Computed values

r2SCAN+rVV10 run on hydroxylated α-Al2O3(0001), with 15.3 bridging OH per nm², reaction O-H* + Mo(NtBu)2(NMe2)2 → O-Mo(NtBu)2(NMe2)* + HNMe2 (first ligand exchange), 1.37 nm² cell (remark: this method missed its lab check on barriers) finished: surface reaction barrier from the adsorbed reactant, E_act = 0.76 eV, saddle-point energy relative to the separated reactants = -0.27 eV
HSE06-D3(BJ)//r2SCAN+rVV10 run on clean AlN (10-10) facet, reaction Mg (adatom) + Al (top layer) → Mg (top layer) + Al (adatom) (an adatom's exchange into the top layer), 1.23 nm² cell (remark: not checked against measurements) finished: energy barrier measured from an intermediate = 1.65 eV, activation energy for the back reaction = 1.19 eV
optB88-vdW//r2SCAN+rVV10 run on amorphous SiO2 with 4.1 OH per 100 Å² of surface, reaction CH3O3S* + H2O → MeSO3H + OH* at a full inhibitor layer of methanesulfonic acid (bound by MeSO3H + OH* → CH3SO3* + H2O; 3.4 per nm²), 1.45 nm² cell (remark: r2SCAN+rVV10 missed its lab check on layers' densities and losses; one patch of a glass that a learned potential made; the slab has a lower form) finished: E_TS − E_IS, with the adsorbed state as initial state (IS) = 1.02 eV, E_TS − E(separated reactants) = 0.39 eV, reaction energy from the separated reactants to the adsorbed products = -0.27 eV, overall reaction energy, separated reactants to separated products = 0.57 eV, ΔE, separated reactants → separated products, annealed surface = 0.31 eV, energy required to desorb the gaseous product = 0.84 eV
r2SCAN+rVV10 run on amorphous HfO2 with 6.7 OH per 100 Å² of surface, reaction C4H4N* + H* → pyrrole at a full inhibitor layer of pyrrole (bound by pyrrole + OH* → C4H4N* + H2O; 3.3 per nm²), 1.19 nm² cell (remark: this method missed its lab check on layers' densities and losses; one patch of a glass that a learned potential made) finished: energy barrier to reaction = 0.59 eV, ΔE_rxn (adsorbed products) = 0.27 eV, ΔE_rxn to the separated products = 1.05 eV, energy required to desorb the gaseous product = 0.79 eV